Crystal	Symmetry	Case	Functional	Remark	Strain normal to the (100) plane [%]
epsilon-Bi2O3	Pccn	-3% biaxial strain in the (100) plane	r²SCAN	-	3.703
Ta2O5	Pmmn, No. 59	+1.6% isotropic strain within the (100) plane	r²SCAN	-	-1.205
In5GaAl2O12	P1	+3% biaxial strain in the (100) plane	r²SCAN	-	-2.840
TeSe2	C2/m, No. 12	-4.5% isotropic strain within the (100) plane	rev-vdW-DF2	doubtful: the result may have an error that comes from the set-up or the analysis	2.771
WOF3	Cmcm, No. 63	+1.6% isotropic strain within the (100) plane	r2SCAN+rVV10	-	-0.497
Ag2Zn	I4/mmm, No. 139	+2.4% isotropic strain within the (100) plane	r²SCAN	-	-3.631